Computed values

ωB97X-D3(BJ) gives the transition structure for MoH(O)(OH)Br2 formation by gas-phase addition of H2 to MoO2Br2 (singlet path) a length of the breaking H–H bond of 1.09 Å, a MBO of the breaking H–H bond of 0.32, a length of the forming Mo–H bond of 1.82 Å, a forming-bond Mo-H Mayer BO of 0.61, a length of the forming H–O bond of 1.24 Å and a forming-bond H-O Mayer BO of 0.40.
ωB97X-D3(BJ) predicts that the bimolecular gas-phase addition step H2 + OsO4 → OsH(O)3(OH) (remark: a species has a lower, rearranged form) has a d(H–H) of the cleaved bond in the product of 2.86 Å, a Mayer bond order of the broken H–H bond in the product of 0.00, a length of the newly formed Os–H bond in the product of 1.65 Å, a Mayer's bond order for the new osmium-hydrogen bond in the reaction product of 0.82, a length of the newly formed H–O bond in the product of 0.98 Å and a Mayer's bond order for the new hydrogen-oxygen bond in the reaction product of 0.94.
ωB97X-D3(BJ) gives the TS of the protolysis GeH4(g) + HCOOH(g) → GeH3OCHO(g) + H2(g) (singlet path) a length of the forming H–H bond of 0.93 Å and a Mayer bond order of the forming H-H bond of 0.54.
ωB97X-D3(BJ) predicts that the gas-phase addition Mo((CH3)3CN)2(N(CH3)2)2 + H2 → MoH((CH3)3CNH)((CH3)3CN)(N(CH3)2)2 has a d(H–H) of the cleaved bond in the product of 3.66 Å, a Mayer bond order of the broken H–H bond in the product of 0.00, a length of the newly formed Mo–H bond in the product of 1.68 Å, a Mayer's bond order for the new molybdenum-hydrogen bond in the reaction product of 0.91, a length of the newly formed H–N bond in the product of 1.01 Å and a Mayer's bond order for the new hydrogen-nitrogen bond in the reaction product of 0.94.